Computed values

## InAl5P3Sb3 in P3m1, neutral P-on-Al antisite (site 4 of 5), 48-atom cell
BEEF-vdW results
calculated HOMO-LUMO gap: 0.000 eV

## CoPt₃Al₄ in R3
r²SCAN results
bulk modulus K: 196 GPa

## manganese gallate (MnGa₂O₄) in C2/m, (110)-oriented surface, 8.6 Å slab
r2SCAN+rVV10 results
remark: not the ground state
maximum spin magnetic moment on a single atom: 4.311 μ_B

## Zn₃Hg₅Se₄Te₄ in Cm
PBEsol+D3(BJ) results
remark: doubtful: it includes the strain energy of another functional's geometry
E_f: -0.12 eV atom⁻¹

## Ti₄RuNi₃Si₄ in Pm, antimony incorporated on the silicon sublattice (site 4 of 4), 1 out of 8
GGA-PBEsol results
DOS within ~0.4 eV of EF: 0.668 states/eV per atom

## Sr3Al2Sn4 in C2/m
MACE-MPA-0 (machine-learned potential) results
remark: without LO-TO splitting
highest Γ-point phonon frequency: 228 1/cm

## MgIrP in P2₁/c, (010)-oriented surface, 5.2 Å slab
v2-sregTM results
E_vac − EF: 4.54 eV

## Ag₂Cr₃TaS₈ in P2/m, neutral chromium vacancy (site 1 of 2), 28-atom cell, chemical potentials of the pure elements
HSE results
remark: not the ground state; doubtful: it includes the strain energy of another functional's geometry
energy of formation: 5.69 eV

## Sc2Te, (100) film, about 8 Å thick, with Hf for the outermost Sc
r²SCAN results
E_vac − EF: 3.79 eV

## Ti₂FeIn in P4/mmm, (110)-oriented surface, 4.1 Å slab
DFT-LDA results
remark: doubtful: it includes the strain energy of another functional's geometry
specific surface energy: 1.76 J m⁻²

## Zn₂Ge₃O₈, slab cut parallel to the (100) plane, ~10 Å thick, indexed on the ordered crystal's axes, outermost Zn replaced by Cu
GGA-PBEsol results
E_vac − EF: 6.21 eV

## VPt in P4/mmm
GGA-PBEsol results
DOS within ~0.4 eV of EF: 0.820 states/eV per atom